First-principles data

CF3 adsorbed on α-cristobalite SiO2(101) with 2.4 × 10¹⁴ OSiMe3 and 2.4 × 10¹⁴ OH per cm², undissociated, 0.61 molecules/nm² by r2SCAN+rVV10 (remark: not checked against measurements; one of several forms of this termination; at best metastable, as a reacted form is lower in r2SCAN+rVV10) -> adsorption energy (negative if bound) -0.32 eV